DFT results

Task: estimate the HSE06 result for a (110) slab of AgSnSb in #216 (4.8 Å film).
Answer: work function Φ 4.6 eV

Q: What does PBEsol+D3(BJ) give for a (010) slab of CaCuBi in #62 (9.2 Å film)?
A: The work function Φ is 3.2 eV.

Q: What does r²SCAN+rVV10 give for a (001) slab of CoTi2S4 in #12 (5.1 Å film)?
A: The work function Φ is 5.1 eV.

Task: estimate the vdW-DF2 result for a (001) slab of Au6CuAl2 in #69 (12.4 Å film).
Answer: work function Φ 4.7 eV

Task: estimate the LDA result for a (001) film of NiSi (about 11 Å thick, with Pt for the outermost Ni).
Answer: work function Φ 4.8 eV

Task: estimate the rVV10+SOC result for a (0001) slab of Pt2Au in #164 (13.9 Å film).
Answer: work function Φ 6.0 eV

Task: estimate the WC result for a (110) slab of Ca2AgIn in #51 (9.1 Å film).
Answer: work function Φ 3.1 eV

Task: estimate the BEEF-vdW result for a (010) slab of Sc6NiGa5 in #65 (13.9 Å film) (remark: doubtful: the result may have an error that comes from the set-up or the analysis).
Answer: work function Φ 4.0 eV

Task: estimate the r²SCAN+rVV10 result for the (110) surface of MgRuNiGa in F-43m (6.3 Å film).
Answer: work function Φ 4.4 eV

Task: estimate the WC result for the (10-10) surface of Mg6Rh2Pd in P-3m1 (7.8 Å film).
Answer: work function Φ 3.4 eV

Task: estimate the optB88-vdW result for a (001) slab of Pt2AuAg8 in #12 (18.3 Å film).
Answer: work function Φ 4.8 eV

Q: What does MS0 give for a (100) slab of MgLaZn2In in #119 (4.4 Å film)?
A: The work function Φ is 3.5 eV.

Task: estimate the HSE06 result for a (100)-cut slab of Zr2ZnAl (about 11 Å thick ({110} on the underlying tetragonal axes), with Tl for the outermost Al).
Answer: work function Φ 4.0 eV

Task: estimate the vdW-DF3-opt2 result for a (10-10) slab of Zr2RuGa3 in #194 (13.5 Å film).
Answer: work function Φ 3.9 eV

Q: What does r2SCAN give for the (001) surface of Y5Ir2 in C2/c (3.5 Å film)?
A: The work function Φ is 2.7 eV.

Task: estimate the r²SCAN+D3(BJ)-ATM result for a (10-10) slab of MgYPd in #189 (19.2 Å film).
Answer: work function Φ 3.1 eV